Within MVS, IrGe in No. 186 is found to have an electronic density of states near the Fermi level (within about 0.2 eV) of 0.417 states/eV per atom and a mean Fermi speed of 6.993 10⁵ m/s.
Within SevenNet-0 (machine-learned potential), YZnAl in P63/mmc is found to have a volume of 21 Å³ per atom.
Within PBEsol, Ba₃Ni₂O₆ in No. 139 (-1.6% (100) biaxial strain) (remark: doubtful) is found to have a volume of 14 Å³ per atom.
wurtzite ZnPo (+3% (0001) biaxial strain) was studied in HSE06, where its calculated minimum vertical band gap equals 0.276 eV, its total energy per atom referenced to zero strain equals 15.01 meV/atom and its average in-plane stress (tensile positive) equals 2.509 GPa.
Mg₂Ta₂O₇ in No. 12 was studied in MACE-MPA-0 (machine-learned potential), where its volume equals 14 Å³ per atom.
PF3 in Ama2 (+1.5% biaxial strain in the (100) plane, other dimensions held) was studied in r2SCAN+D3(BJ), where its calculated energy gap equals 6.2 eV.
Within PBEsol, CaPdO₃ in No. 186 is found to have a hole effective mass (harmonic mean over directions) of 1.998 m₀.
Fe₂Pd₃Ni₃ in No. 6 (-1.5% (001) biaxial strain) was studied in EAM (force field), where its total energy per atom referenced to zero strain equals 3.514 meV/atom and its average in-plane stress (tensile positive) equals -3.232 GPa.
Cr₂NiAu in No. 123 (uniaxial strain ε = +1.2% along [110]) was studied in r2SCAN, where its volume equals 14 Å³ per atom.
BaAl₂Hf₂O₈ in No. 147 was studied in PBEsol, where its hole effective mass (harmonic mean over directions) equals 4.609 m₀, its shear modulus (VRH average) equals 24.08 GPa, its VRH Young's modulus equals 65.08 GPa, its c11 equals 116.7 GPa and its c12 equals 59.48 GPa.
CaLa₂TiO₆ in No. 148 was studied in DD-r2SCANH, where its calculated minimum vertical band gap equals 5.634 eV and its 50th-percentile optical transition energy equals 10.17 eV.
SrNiPdSi in P63mc was studied in PET-OMat-S (machine-learned potential), where its softest optical mode frequency at q = 0 (negative if unstable) equals 40.96 cm-1.
FePdB₂ in No. 74 was studied in MACE-MPA-0 (machine-learned potential), where its softest optical mode frequency at q = 0 (negative if unstable) equals 83.55 cm-1.
Within MACE-MPA-0 (machine-learned potential), Pd6NiAg in P4/mmm (-0.5% uniaxial strain along [001]) is found to have a volume of 15 Å³ per atom.
Within rVV10, FeNi₃ in No. 123 (remark: not the ground state) is found to have an electronic density of states near the Fermi level (within about 0.4 eV) of 1.364 states/eV per atom, a spin polarisation in the vicinity of the Fermi level of -9.63 %, a highest spin magnetic moment among all atomic sites of 2.900 μB, a MAE (positive for easy axis) of -0.004 meV/atom, a magnetocrystalline anisotropy energy per unit volume (positive values favor an easy axis) of -0.052 MJ/m³ and an atomic orbital magnetic moment (most magnetic element) of 0.065 μB. Experiment gives FeNi3 (phase not stated) an ordered moment of 2.91 μB (for Fe). Experiment gives FeNi3 (Pm-3m) a magnetic anisotropy constant of -0.0025 MJ/m³ (K1, slowly cooled, atomically ordered).
Within PBEsol, H6FeO3F3 in R3m (remark: not the ground state; doubtful) is found to have an electron band mass of 8.06 m₀.
Y2C3N6 in R-3c (+3.6% biaxial strain in the (0001) plane, other dimensions held) was studied in HSE06, where its calculated minimum vertical band gap equals 5.213 eV, its total energy per atom referenced to zero strain equals 16.34 meV/atom and its average in-plane stress (tensile positive) equals 4.426 GPa.
Within HSE06, Fe₇Ga in No. 139 is found to have an electronic density of states near the Fermi level (within about 0.2 eV) of 0.382 states/eV per atom, a spin polarisation in the vicinity of the Fermi level of -40.26 % and a highest spin magnetic moment among all atomic sites of 3.103 μB.
Within r2SCAN+D3(BJ)-ATM+SOC, Ag3Al5 in Cm is found to have a calculated energy gap of 0.0 eV.
Within r2SCAN, Au₅Al₃ in No. 65 is found to have a heat of formation of -0.2 eV per atom.
Within LDA, LiF₅ in No. 141 (remark: doubtful: it includes the strain energy of another functional's geometry) is found to have a heat of formation of -0.9 eV per atom.
Within HSE06, Fe₂Co₅Ni₅ in No. 12 is found to have a magnetic moment per atom of 1.6 μB per atom.
Within HSE06, OsTlBr6 in R-3m (+1.5% uniaxial strain along [11-20]) is found to have a highest spin magnetic moment among all atomic sites of 2.119 μB.
Within SevenNet-0 (machine-learned potential), Sn₂Sb₂O₇ in No. 12 is found to have a volume of 14 Å³ per atom.